First-principles data

1. R-3 TiNb3O6(10-11) on F-43m ZnS(110): r2SCAN+rVV10 with HSE06 band edges valence-band offset (TiNb3O6 minus ZnS) 0.827 eV, conduction-band offset (TiNb3O6 minus ZnS) -1.23 eV
2. ilmenite-type CaSnO3(10-14)/tetragonal K2HgO2(001) junction, coincidence cell 2: r2SCAN+rVV10 interfacial work of separation 0.395 J/m2, shortest distance across the interface 2.31 Å, interface dipole barrier 2.07 eV
3. Mg2ZnO3 in #71: r²SCAN ΔHf -2.50 eV atom⁻¹
4. Fm-3m GeTe(110) on Pca21 ZrO2(110): r2SCAN+rVV10 with HSE06 band edges valence-band offset (GeTe minus ZrO2) 3.60 eV, conduction-band offset (GeTe minus ZrO2) -1.62 eV
5. tetragonal Nb5Te4(110)/tetragonal SrGa4(103) junction: r2SCAN+rVV10 interfacial work of separation 0.917 J/m2, shortest distance across the interface 2.79 Å, V_CPD 0.117 eV
6. Os(0001)–PdSe2 monolayer interface: r2SCAN+rVV10 (remark: the sheet didn't stay whole) Wad (unrelaxed) 3.49 J/m2, sheet-to-surface distance 2.17 Å, WF of the contact 5.42 eV, ΔE_vac on adding the sheet -0.172 eV
7. cubic SrO(100)/tetragonal AlInP2(112) [zincblende (110)] heterojunction, coincidence cell 2: r2SCAN+rVV10 with HSE06 band edges valence-band offset (SrO minus AlInP2) -0.580 eV, conduction-band offset (SrO minus AlInP2) 2.01 eV
8. Pt(111)/corundum-structured Al2O3(0001) interface: r2SCAN+rVV10 (remark: this method failed a lab check: a work of adhesion's change between two substrates) contact angle 117 °
9. Pm-3n Mo3Ge(110) on P21/m ZrS3(001): r2SCAN+rVV10 shortest distance across the interface 2.36 Å, interface dipole barrier -0.811 eV
10. fcc Pd(111)/monoclinic HgCdO2(100) junction: r2SCAN+rVV10 shortest distance across the interface 2.09 Å, interface dipole barrier 0.501 eV
11. cubic SiGe(110)/orthorhombic Rb2P3(001) heterojunction: r2SCAN+rVV10 with HSE06 band edges valence-band offset (SiGe minus Rb2P3) 0.0107 eV, conduction-band offset (SiGe minus Rb2P3) -0.338 eV
12. brownmillerite Ba2In2O5(100)/cubic InP(100) heterojunction: r2SCAN+rVV10 with HSE06 band edges valence-band offset (Ba2In2O5 minus InP) -1.66 eV, conduction-band offset (Ba2In2O5 minus InP) -0.858 eV